{"formula": "In8P3Sb5", "sg": "Cm, no. 8", "case": "Cm chemical order, 46% hetero-pairs", "xc": "r2SCAN50", "remark": "doubtful: it includes the strain energy of another functional's geometry", "energy difference ΔE with respect to the Cm arrangement having 54% dissimilar-atom pairs [meV/atom]": 17.53}